Computed values

crystal; symmetry; functional; remark; result
ZrSi5N8; I-4, tetragonal; DFT-PBE; -; computed band gap 3.3 eV
Mg5Cd2O7; R-3m, rhombohedral; optB88-vdW; doubtful: it includes the strain energy of another functional's geometry; energy of formation -2.5 eV/atom
Cu2TaNbO6; R32, rhombohedral; SevenNet-0 (machine-learned potential); -; energy of formation -1.9 eV/atom
WTi2VO8; Pmmm, orthorhombic; SevenNet-0 (machine-learned potential); "doubtful: it relaxed to a cell whose proportions differ from the given one's by over 8%; without LO-TO splitting"; top optical phonon 746 cm-1
FeNi7; Fm-3m; MACE-MPA-0 (machine-learned potential); -; "shear modulus (Hill average) 96.43 GPa; Young's modulus (Hill average) 250.4 GPa; elastic constant C11 286.4 GPa; elastic constant C12 167.0 GPa; elastic constant C44 133.0 GPa; Poisson's ratio (Hill average) 0.298"
ordered In0.25Sc0.75N; I4/mmm, tetragonal; DFT-PBEsol; -; "density 5.489 g/cm³; mean distance to the nearest neighbour 2.230 Å; lattice constant a 4.516 Å; lattice constant c 9.069 Å; mean distance from the In site to its 6 nearest neighbours 2.290 Å"
BaCaTi2O6; Amm2, orthorhombic; SevenNet-0 (machine-learned potential); -; energy of formation -3.1 eV/atom
CuCd2Zn3O6; P3m1, trigonal; DFT-PBE; -; "density 5.849 g/cm³; mean distance to the nearest neighbour 2.030 Å; lattice constant a 3.378 Å; lattice constant c 16.68 Å; mean distance from the Cu site to its 4 nearest neighbours 2.012 Å"